Calculated properties

[r2SCAN+SOC] Y2Ni2O7 (space group Fd-3m): SOC-induced valence-band spin splitting = 0.00 meV, coefficient α of the SOC-induced valence-band spin splitting = 0.00 eV Å, spin splitting of the conduction band = 0.00 meV, spin-splitting strength α in the conduction band = 0.00 eV Å
[r2SCAN+SOC] SnSr4S5 (space group I4, tetragonal): SOC-induced valence-band spin splitting = 2 meV, spin splitting of the conduction band = 0.00 meV
[r2SCAN+SOC] AuRbSiH6 (space group P1, triclinic): SOC-induced valence-band spin splitting = 3 meV, coefficient α of the SOC-induced valence-band spin splitting = 0.07 eV Å, spin splitting of the conduction band = 100 meV
[r2SCAN+SOC] CuAgS (space group Fddd, orthorhombic): SOC-induced valence-band spin splitting = 0.00 meV, coefficient α of the SOC-induced valence-band spin splitting = 0.00 eV Å, spin splitting of the conduction band = 0.00 meV, spin-splitting strength α in the conduction band = 0.00 eV Å
[r2SCAN+SOC] body-centered orthorhombic BeH2: SOC-induced valence-band spin splitting = 0.00 meV, coefficient α of the SOC-induced valence-band spin splitting = 0.00 eV Å, spin splitting of the conduction band = 0.00 meV, spin-splitting strength α in the conduction band = 0.00 eV Å
[r2SCAN+SOC] TiNa2F6 (space group P321, trigonal): SOC-induced valence-band spin splitting = 13 meV, spin splitting of the conduction band = 0.00 meV
[r2SCAN+SOC] Cd2HgF6 (space group P42/mnm, tetragonal): SOC-induced valence-band spin splitting = 0.00 meV, coefficient α of the SOC-induced valence-band spin splitting = 0.00 eV Å, spin splitting of the conduction band = 0.00 meV, spin-splitting strength α in the conduction band = 0.00 eV Å
[r2SCAN+SOC] PdFeZr2Sb2 (space group I-42d, tetragonal): SOC-induced valence-band spin splitting = 0.00 meV, spin splitting of the conduction band = 0.00 meV
[r2SCAN+SOC] BaCs3Ge2Br9 (space group P-3m1, trigonal): SOC-induced valence-band spin splitting = 0.00 meV, coefficient α of the SOC-induced valence-band spin splitting = 0.00 eV Å, conduction-band split-off energy = 0.16 eV, spin splitting of the conduction band = 0.00 meV, spin-splitting strength α in the conduction band = 0.00 eV Å
[r2SCAN+SOC] C9H5N3S (space group P-1, triclinic): SOC-induced valence-band spin splitting = 0.00 meV, coefficient α of the SOC-induced valence-band spin splitting = 0.00 eV Å, spin splitting of the conduction band = 0.00 meV, spin-splitting strength α in the conduction band = 0.00 eV Å
[r2SCAN+SOC] CO2 phase I: SOC-induced valence-band spin splitting = 0.00 meV, coefficient α of the SOC-induced valence-band spin splitting = 0.00 eV Å, spin splitting of the conduction band = 0.00 meV, spin-splitting strength α in the conduction band = 0.00 eV Å
[r2SCAN+SOC] AlLi5S4 (space group P21/m, monoclinic): SOC-induced valence-band spin splitting = 0.00 meV, coefficient α of the SOC-induced valence-band spin splitting = 0.00 eV Å, spin splitting of the conduction band = 0.00 meV, spin-splitting strength α in the conduction band = 0.00 eV Å